compound	space group	system	theory	calculated band gap E_g [eV]
tetragonal AgNi4Ca2Sb3	P-4m2, No. 115	-	HISS	0.0
Ag2HgSnS2Te2	Aem2	-	HSE06	0.8
tetragonal Ga2Co2Ca	I4/mmm, No. 139	on the lattice of CaCo2Si2	LAK	0.0
monoclinic Ir7CoRu4	C2, No. 5	-3.6% uniaxial strain along [010]	r2SCAN	0.0
rhombohedral ZnHg2PbTe4	R3m, No. 160	-	HSE06	0.8
rhombohedral Mo2CrC2	R-3m, No. 166	on the lattice of VMo2C2	HISS	0.0
orthorhombic SnTi2PbO6	Amm2, No. 38	-	r2SCAN	1.6
tetragonal ULi2F8	I4/mmm, No. 139	-	HSEsol	4.7